{"formula": "monoclinic Cs2 Hg1 Si1 Te4", "sg": "C2", "xc": "r2SCAN+rVV10", "heat of formation [eV/atom]": -0.68}
{"formula": "orthorhombic Ru7 Sb8 Sr4", "sg": "Pmma", "xc": "r²SCAN", "net magnetization [μ_B/atom]": 0.00}
{"formula": "trigonal Re1 V2(10-14) slab", "sg": "P-3m1", "xc": "r²SCAN", "surface energy γ [J/m^2]": 3.57}
{"formula": "La3SmInSbAs3", "sg": "P4/nmm", "xc": "r²SCAN", "V/N [Å³ per atom]": 29.8}